DFT results

r²SCAN run on Li2Sc2STe3 (space group C2, no. 5) finished: mean atomic volume = 31 Å³ per atom
r²SCAN+SOC run on ScNi4Au (space group F-43m, no. 216), uniaxially strained by +3.6% along [111] finished: mean atomic volume = 13 Å³ per atom